Within LDA on r2SCAN+rVV10 geometries, a short-circuited Mo(110)/wurtzite Al0.67Sc0.33N(0001)/Mo(110) capacitor (8 cation planes thick, ordered alloy with zigzag chains of the rarer cation, bcc Mo strained to fit the film, abrupt single-domain model, with 1 N added for each outermost cation at its top interface, polarized away from the top interface) (remark: the same calculation in HSE06 missed its lab check; an electrode reconstructed) is found to have an n-type Schottky barrier with polarisation pointing away from the interface of 1.76 eV, an n-type Schottky barrier with polarisation pointing towards the interface of 1.00 eV, a φBp at the interface where P points from the electrode into the film of 0.86 eV and a hole Schottky barrier height with polarization pointing toward the interface of 1.62 eV. FE PbTiO3 (tetragonal, P4mm, (001) orientation) between the Rh-terminated faces of two RhAl(001) electrodes shorted together (ferroelectric thickness 17 cation layers, TiO2 terminal planes, CsCl-structure RhAl contacts strained to match the film, ideally abrupt interfaces, one domain) was studied in RPBE on r2SCAN+rVV10 geometries (remark: the same calculation in HSE06 missed its lab check; the electrode is strained by up to 7.8%; carriers spilled into the film in r2SCAN+rVV10, so barriers and fields reflect a pinned band edge, not the interface), where its n-type Schottky barrier with polarisation pointing away from the interface equals 0.68 eV, its n-type Schottky barrier with polarisation pointing towards the interface equals -0.31 eV, its φBp at the interface where P points from the electrode into the film equals 1.06 eV and its hole Schottky barrier height with polarization pointing toward the interface equals 2.04 eV.